DFT results

r2SCAN+rVV10 with HSE06 band edges predicts that substitutional O on the S site (OS) in orthorhombic diantimony trisulfide (on the 4c site with 3 Sb neighbours at a mean 2.63 Å, in the growth that favours it most, with chemical potentials relative to the elements of -2.11 eV for O and -0.2 eV for S) (remark: a lower state may be missing; not checked against measurements) has a formation energy with Fermi level at valence band top (charge +2) of 0.79 eV, a formation energy with Fermi level at valence band top (charge 0) of 0.69 eV, a formation energy with Fermi level at valence band top (charge -2) of 3.86 eV and a formation energy with Fermi level in mid gap of 0.69 eV.
r2SCAN with HSE06 band edges + a hydrogenic model with r2SCAN's band mass predicts that substitutional Te on the P site (TeP) in zincblende aluminum monophosphide [F-43m] (in the growth that favours it most, with chemical potentials relative to the elements of -0.95 eV for Te and -1.49 eV for P) (remark: not checked against measurements) has a formation energy with Fermi level at valence band top (charge 0) of 1.15 eV.
HSE06 gives Pb on In's site in ZnInGaO4 [R3m] (with the pure elements as reservoirs) (remark: not checked against measurements) a formation energy with Fermi level at valence band top (charge +1) of 0.15 eV.
r2SCAN with HSE06 band edges predicts that substitutional Ce on the B site (CeB) in Al7BN8 [Cm] (an ordered alloy, in the growth that favours it most, with chemical potentials relative to the elements of -1.63 eV for Ce and -0.94 eV for B) (remark: not converged with the cell's size; the host itself is unstable; the chemical potentials are unsure; not checked against measurements) has a formation energy with Fermi level at valence band top (charge -2) of 9.72 eV.